First-principles data

rhombohedral MgLa2SiO6 (R-3) was studied in PBEsol (remark: doubtful: two programs disagree under PBEsol), where its transverse speed of sound in a polycrystal equals 3.252 km/s and its elastic Debye temperature equals 488.9 K. Within PBEsol, orthorhombic Y2ScInN4 (Pmmm) is found to have a mean electron effective mass of 0.21 m_e. tetragonal MgMnNi2C (P4/mmm) was studied in PBEsol (remark: not the ground state), where its density of states within about 0.2 eV of the Fermi level equals 0.551 states/eV per atom, its spin polarisation near the Fermi level equals -18.16 %, its shear modulus (Hill average) equals 94.44 GPa, its Young's modulus (Hill average) equals 242.3 GPa, its elastic constant C11 equals 343.7 GPa and its elastic constant C12 equals 110.2 GPa. K2SCl4 (I4/mmm) was studied in WC, where its calculated smallest direct gap equals 2.280 eV. hexagonal Zr5NbN6 (P-6m2) was studied in r2SCAN+SOC, where its formation energy equals -1.78 eV/atom. Within PBEsol, hexagonal ScHfN (P-6m2) is found to have an elastic constant C33 of 244.2 GPa, an elastic constant C44 of 48.68 GPa, a Drude plasma energy (mean over directions) of 2.386 eV, a Drude plasma energy (in the basal plane) of 2.612 eV, a Drude plasma energy (along c) of 1.853 eV and a resistivity times mean free path, ρλ (mean over directions) of 28.21 10⁻¹⁶ Ω m². Within HSE06, monoclinic AgMnO2 (C2/m) (remark: not the ground state; without LO-TO splitting) is found to have a highest zone-center phonon frequency of 670 cm-1. Within PBEsol, hexagonal Cr3SnGe2 (P6/mmm) is found to have a formation energy of 0.05 eV/atom.